Simulation summary

[HISS] ReMoTiS6 (No. 156), under 4 GPa pressure: net spin moment = 0.06 Bohr magnetons per atom
[DFT (PBEsol)] Ga5Fe2Ti (No. 139): net spin moment = 0.40 Bohr magnetons per atom
[DFT-LDA] CrTiP8 (No. 5): net spin moment = 0.04 Bohr magnetons per atom
[r2SCAN meta-GGA] Ni5Pt4 (No. 139), biaxial ε∥ = +1.6%, (001) plane: net spin moment = 0.62 Bohr magnetons per atom
[r²SCAN-L] CoNb7 (No. 229): net spin moment = 0.07 Bohr magnetons per atom
[DFT (PBEsol)] MoMgF6 (No. 163), biaxial ε∥ = -0.8%, (0001) plane: net spin moment = 0.25 Bohr magnetons per atom
[HSE12s] Ni4EuSb2 (No. 136): net spin moment = 1.40 Bohr magnetons per atom
[r2SCAN meta-GGA] TiCrSiC3 (No. 156): net spin moment = 0.33 Bohr magnetons per atom